With LAK on r²SCAN geometries, we obtain for a Ga atom (bonded to 4 O; 3.65 Å from the defect) at an O vacancy holding one H (charge -1; as H on metal; the missing O was bonded to 2 Ga and 1 Zn; nearest metals Zn at 1.5 Å, Ga at 1.7 Å, Ga at 2.1 Å, In at 3.3 Å and In at 3.8 Å) in low-density a-InGaZnO4 (ρ = 5.24 g/cm³) (remark: such values missed their lab check; a learned potential made the glass; metals trap two of the electrons, and in HSE06 such forms are almost never as stable as charge +1) a C_Q (e²qQ/h) of ⁷¹Ga of 17.6 MHz.